r²SCAN+rVV10 gives a neutral O atom on As's site in c(4×4)β reconstruction of clean GaAs(001) (surface supercell of 1.28 nm²) (remark: includes a rearrangement of the surface; the dopant has lost some of that site's bonds) a mean length of the O atom's bonds to the host (in the top atomic layer) of 1.85 Å, a mean length of the O atom's bonds to the host (in the second atomic layer (a fourfold site next to two anions)) of 1.98 Å, a mean length of the O atom's bonds to the host (in the second atomic layer (a threefold site next to one anion)) of 1.82 Å and a mean length of the O atom's bonds to the host (in the sixth atomic layer) of 1.99 Å.